Simulation summary

Task: estimate the hybrid DFT (HSE06) result for KYTe2 (#166).
Answer: calculated electronic band gap 1.98 eV

Task: estimate the DFT (r2SCAN) result for a (010)-oriented surface of Ca2Ag2InV3O12 (#9).
Answer: surface formation energy 0.64 J m⁻²